Computed values

Si (elemental silicon), Zn–As defect pair (Zn_Si–As_Si), charge +1, spin 1, about C3v symmetry, nucleus: Si with 4 Si at 2.35 to 2.37 Å, 3.86 Å from the atom with the most spin, mean of 6 alike | DD-PBE0 on HSE06 geometries (remark: the ground state is unsure; probably depends on the cell's size; the isotropic part lacks core polarization) | ²⁹Si Fermi contact term: -0.57 MHz | ²⁹Si anisotropic hyperfine parameter b (with A∥ = a + 2b): -1.99 MHz